tetragonal MnCuAs | r2SCAN | Re(ε) at 633 nm 10 | optical dielectric constant (imaginary part, 633 nm) 26
Y2MgFe2 (P4/mbm, No. 127) | r2SCAN | Re(ε) at 633 nm -4.4 | optical dielectric constant (imaginary part, 633 nm) 17
Am2TiO4 (I4/mmm, No. 139) | r2SCAN+U | Re(ε) at 633 nm 0.41 | optical dielectric constant (imaginary part, 633 nm) 2.8
Ca2Au3In4 (Pnma, No. 62) | r2SCAN | Re(ε) at 633 nm -5.4 | optical dielectric constant (imaginary part, 633 nm) 22
Ag5Ga2Sn2 (P-1) | r2SCAN | Re(ε) at 633 nm -17 | optical dielectric constant (imaginary part, 633 nm) 28
SrAu4Al (Cmcm, No. 63) | r2SCAN | Re(ε) at 633 nm -18 | optical dielectric constant (imaginary part, 633 nm) 15
VRh4Pt (Cmmm, No. 65) | r2SCAN | Re(ε) at 633 nm -27 | optical dielectric constant (imaginary part, 633 nm) 46
AgGaAl14 (Amm2) | r2SCAN | Re(ε) at 633 nm -57 | optical dielectric constant (imaginary part, 633 nm) 26
Y2PtGa10 (I4/mmm, No. 139) | r2SCAN | Re(ε) at 633 nm -2.1 | optical dielectric constant (imaginary part, 633 nm) 33
Y2RhCu (Amm2, No. 38) | r2SCAN | Re(ε) at 633 nm -2.0 | optical dielectric constant (imaginary part, 633 nm) 17
Pt2HfGa (Fm-3m, No. 225) | r2SCAN | Re(ε) at 633 nm -5.4 | optical dielectric constant (imaginary part, 633 nm) 7.4
Y3Cu2Ag3 (P-62m, No. 189) | r2SCAN | Re(ε) at 633 nm -4.2 | optical dielectric constant (imaginary part, 633 nm) 11
Hf4ZrRu5 (P4/mmm) | r2SCAN | Re(ε) at 633 nm 7.4 | optical dielectric constant (imaginary part, 633 nm) 24
Zr2NiAs (Amm2) | r2SCAN | Re(ε) at 633 nm 6.8 | optical dielectric constant (imaginary part, 633 nm) 23
Sr2Ca2Zn3Si5 (P-6m2, No. 187) | r2SCAN | Re(ε) at 633 nm 6.5 | optical dielectric constant (imaginary part, 633 nm) 18
LaZr2Ag (P4mm, No. 99) | r2SCAN | Re(ε) at 633 nm -6.0 | optical dielectric constant (imaginary part, 633 nm) 23
MgIr5 (R32) | r2SCAN | Re(ε) at 633 nm -3.1 | optical dielectric constant (imaginary part, 633 nm) 34
Nd5Ge3C (P6_3/mcm, No. 193) | r2SCAN | Re(ε) at 633 nm 6.7 | optical dielectric constant (imaginary part, 633 nm) 15
BaMn2Ge2 (I4/mmm) | r2SCAN | Re(ε) at 633 nm 10 | optical dielectric constant (imaginary part, 633 nm) 20
LaCu4Si2 (Cmmm, No. 65) | r2SCAN | Re(ε) at 633 nm 0.14 | optical dielectric constant (imaginary part, 633 nm) 14
LiSmGe2 (Pnma) | r2SCAN | Re(ε) at 633 nm 11 | optical dielectric constant (imaginary part, 633 nm) 16
Ba2GaSi3 (Fmmm, No. 69) | r2SCAN | Re(ε) at 633 nm 4.0 | optical dielectric constant (imaginary part, 633 nm) 5.8
Mg2RhGeSi (C2/m, No. 12) | r2SCAN | Re(ε) at 633 nm 0.88 | optical dielectric constant (imaginary part, 633 nm) 15
Co8PdS8 (Fm-3m, No. 225) | r2SCAN | Re(ε) at 633 nm 0.42 | optical dielectric constant (imaginary part, 633 nm) 22